First-principles data

When CoNi2Pt3Cu6 (space group C2/m) is calculated with DFT-HSE06 (remark: doubtful: the run may have ended in a false, metastable or unconverged electronic or spin state), the enthalpy of mixing ΔH_mix from the R3̄m end members CoPtCu₂ and NiPtCu₂ is -11.82 meV atom⁻¹.